Simulation summary

Task: estimate the HISS result for La8Pt4Pd12Al15Ni (I-4m2).
Answer: DOS within ~0.4 eV of E_F 0.560 states/eV per atom

Q: What does DFT-PBEsol give for a neutral Sc vacancy (next to 6 Hf and 6 Sc) in Sc7Hf2 (P-31m) (27-atom cell)?
A: The DOS within ~0.4 eV of E_F is 1.552 states/eV per atom.

Q: What does SOGGA11 give for an yttrium dopant on an ytterbium site in intermetallic YbPdCu4 (F-43m) (1 in 4)?
A: The DOS within ~0.4 eV of E_F is 0.367 states/eV per atom.

Q: What does TM give for a neutral vacant oxygen site (site 2 of 2) in zirconium oxide Zr4O (R-3) (30-atom cell)?
A: The DOS within ~0.4 eV of E_F is 0.741 states/eV per atom.

Task: estimate the DFT-PBEsol result for BaSi6 (Cmcm) (remark: doubtful: it relaxed to a cell whose proportions differ from the given one's by over 8%).
Answer: DOS within ~0.4 eV of E_F 0.320 states/eV per atom

Q: What does DFT-PBEsol give for a neutral vacant iron site in intermetallic ScFe4Ga4Al4 (I4/mmm) (26-atom cell)?
A: The DOS within ~0.4 eV of E_F is 0.597 states/eV per atom, the spin polarisation in the vicinity of the Fermi level is -20.74 %, the net spin magnetization integrated over the cell is 8.297 μB and the largest local magnetic moment (spin contribution) is 1.647 μB.

Q: What does AM05 give for Mo substituting for V in Ta5VSn2 (P-4m2) (1 in 4)?
A: The DOS within ~0.4 eV of E_F is 1.040 states/eV per atom.

Task: estimate the DFT (r2SCAN) result for intermetallic MgHf2In3 (P4/mmm).
Answer: DOS within ~0.4 eV of E_F 0.466 states/eV per atom

Task: estimate the DFT (r2SCAN) result for a fluorine dopant on an oxygen site (site 3 of 12) in Sr3LaTa2Fe2O12 (P1) (8.33% F) (remark: doubtful: two programs disagree under PBEsol).
Answer: DOS within ~0.4 eV of E_F 0.065 states/eV per atom, spin polarisation in the vicinity of the Fermi level -100 %, net spin magnetization integrated over the cell 8 μB and largest local magnetic moment (spin contribution) 3.557 μB

Task: estimate the DFT (r2SCAN) result for a lithium dopant on a silver site in intermetallic Sr2AgGa3Al4 (P-4m2) (1 in 4) (remark: doubtful).
Answer: DOS within ~0.4 eV of E_F 0.247 states/eV per atom

Task: estimate the DFT-PBEsol result for Ga5NP2As2 (Imm2).
Answer: DOS within ~0.4 eV of E_F 0.028 states/eV per atom

Q: What does SCAN+rVV10 give for neutral niobium on the titanium site in TiNb3CN3 (Pm-3m) (32-atom cell)?
A: The DOS within ~0.4 eV of E_F is 0.441 states/eV per atom.